First-principles data

[hybrid DFT (HSE06)] alpha-aluminium oxide (R3̄c), Os dopant on an Al site, charge -2, spin 1/2, about C1 symmetry, nucleus: Os with 6 O at 2.08 to 2.39 Å, part of the defect and with the most spin (remark: transition-metal guests' couplings missed their lab check; this charge is never the stable one; much of the isotropic part may be the PAW potential's error; the PAW potential made test molecules' isotropic parts too large; the orbital term is left out, and may be large; the isotropic part lacks core polarization; in a test radical the isotropic part was over 25% off the all-electron value): A_iso(¹⁸⁹Os) = 810 MHz
[hybrid DFT (HSE06)] magnesia, Os dopant on a Mg site, charge -1, spin 1/2, about D4h symmetry, nucleus: Os with 6 O at 2.19 to 2.43 Å, part of the defect and with the most spin (remark: transition-metal guests' couplings missed their lab check; much of the isotropic part may be the PAW potential's error; the PAW potential made test molecules' isotropic parts too large; the orbital term is left out, and may be large; the isotropic part lacks core polarization; in a test radical the isotropic part was over 25% off the all-electron value): A_iso(¹⁸⁹Os) = 877 MHz
[PBEsol on HSE06 geometries] bixbyite In2O3 (Ia-3), Os on In's site, charge +2, spin 3/2, on the In site with 6 O at a mean 2.18 Å, about S6 symmetry, nucleus: Os with 6 O at 1.97 to 1.98 Å, part of the defect and with the most spin (remark: transition-metal guests' couplings missed their lab check; much of the isotropic part may be the PAW potential's error; the PAW potential made test molecules' isotropic parts too large; the orbital term is left out, and may be large; the isotropic part lacks core polarization): A_iso(¹⁸⁹Os) = -153 MHz